With RPBE on rescaled PBEsol geometries, we obtain for the (5 5 -1) surface plane of metallic rhodium (Fm-3m) (stepped surface with (110) terraces, unreconstructed) (remark: not checked against measurements) a work function of 4.49 eV. Calculations on a (301)-oriented nickel surface (Fm-3m) (stepped surface with (100) terraces, unreconstructed) with RPBE on rescaled PBEsol geometries (remark: not checked against measurements) yield a work function of 4.38 eV. Experiment gives Ni (Fm-3m) a work function of 5 eV (approximate value, photoelectric). With rev-vdW-DF2, we obtain for TiN(111), with a full layer of O in the places of the next N, and H on one O in three (remark: an idealized termination) a work function of 3.85 eV. With DFT (PBEsol), we obtain for a (20-23)-oriented cobalt surface (P6_3/mmc) (vicinal, unreconstructed, terrace plane: (10-11), terrace termination: short d12, edge termination: lowest PBEsol energy, min. CN: 7 (Co)) (remark: not checked against measurements) a work function of 4.75 eV. Measurements on Co (phase not stated) find a work function of 5 eV (typical literature value).